compound	case	functional	remark	In 3d chemical shift in binding energy, referenced to the average of all In sites in the defect-free film [eV]
amorphous In-Ga-Zn oxide (In:Ga:Zn = 1:1:2)	In atom (with a share of the trapped electrons; neighbours O at 2.14, 2.15 and 2.26 Å; nearest metal Zn at 2.53 Å; 2.33 Å from the defect) at an O vacancy holding one H (charge -1; as H on metal; the missing O was bonded to 1 In, 1 Ga and 2 Zn; nearest metals Zn at 2.1 Å, In at 2.3 Å, Zn at 2.3 Å, Ga at 2.5 Å and Ga at 3.4 Å)	LAK ΔSCF on r²SCAN geometries	not checked against measurements; a learned potential made the glass; metals trap two of the electrons, and in HSE06 such forms are almost never as stable as charge +1; includes a lasting rearrangement of the glass; without the cell's charged background, about 0.2 eV higher per unit of positive charge	-0.16